NiAg3Al3 [Cm] / DFT (LDA) / calculated E_g 0.00 eV
AlCu [Fd-3m] / DFT-PBE / ρ_calc 5.453 g/cc / average nearest-neighbor distance ⟨d_NN⟩ 2.691 Å / lattice constant a 7.612 Å [experimental value: AlCu (η, C2/m): density 5.31 g/cm³]